DFT results

According to r2SCAN+D3(BJ), a neutral gallium-on-germanium antisite (GaGe) (site 2 of 3) in La₂Cu₃GaGe₄ (P4̄m2) (supercell of 30 atoms) has a mean density of states in a window of roughly ±0.4 eV centred on E_F of 0.255 states/eV per atom.

According to HLE16, a neutral thallium vacancy (VTl) in FrTl₂F₇ (Cmmm) (supercell of 30 atoms) has a net spin magnetic moment per cell of 2.995 μB and a maximum site-projected spin moment of 0.632 μB.

At the r2SCAN+D3(BJ) level, PtPdSe4 (C2/m) shows a mean spacing of neighbouring layers of 4.995 Å.

At the DFT-PBEsol level, Y3Sc2SiTe5 (C2/m) shows a volume per atom of 28.4 Å³/atom.

According to v2-sregTM, GeSi₁₅ (R3) (remark: doubtful) has a mean density of states in a window of roughly ±0.4 eV centred on E_F of 0.132 states/eV per atom.

At the DFT (r2SCAN) level, a neutral magnesium vacancy (VMg) in MgAg₂SiS₄ (I4̄2m) (supercell of 32 atoms) (remark: doubtful: the moment doesn't fit the electron count, so bands are partly filled on this k-mesh) shows a net spin magnetic moment per cell of 1.778 μB and a maximum site-projected spin moment of 0.126 μB.

According to PET-OMat-S (machine-learned potential), tantalum replacing molybdenum (TaMo) (site 2 of 3) in WMo₃S₂Se₆ (Pm) (1-in-6 replacement) (remark: doubtful: it includes the strain energy of another functional's geometry) has a substitutional energy of -0.29 eV.

At the hybrid DFT (HSE06) level, a neutral titanium vacancy (VTi) (site 1 of 2) in Ti₃C₂O (C2/m) (supercell of 36 atoms) shows a mean density of states in a window of roughly ±0.4 eV centred on E_F of 0.224 states/eV per atom.